Simulation summary

monoclinic NaRuH2Cl8 (space group C2/m, No. 12) by r2SCAN+rVV10 => ratio of bulk modulus to shear modulus 1.74, compressional wave velocity 2.91 km s⁻¹, transverse elastic wave velocity v$_{t}$ 1.66 km s⁻¹, average speed of sound 1.84 km s⁻¹, θ$_{D}$ 195 K, minimum lattice thermal conductivity 0.44 W/(m K)